Calculated properties

AlK3Te3 (P21/c) by HSE06 hybrid DFT -> computed E_g 3.0 eV
Ga2BaSb2 (Pnma) by HSE06 hybrid DFT -> computed E_g 0.4 eV; vs lab value: band gap = 0.35 eV (orthorhombic, approximate)